Computed values

Compound & Space group & Method & Remark & Enthalpy of formation [eV atom⁻¹] \\
\hline
Co2GeSi & P2_1/m & SevenNet-0 (machine-learned potential) & - & -0.40 \\
InB3N4 & Imm2 & MACE-MPA-0 (machine-learned potential) & doubtful: it includes the strain energy of another functional's geometry & -0.11 \\
BaLaNi2O6 & P4/mmm & AM05 & doubtful: it includes the strain energy of another functional's geometry & -1.90 \\
HfZr3Se8 & P-4m2 & r²SCAN & doubtful: it includes the strain energy of another functional's geometry & -1.24 \\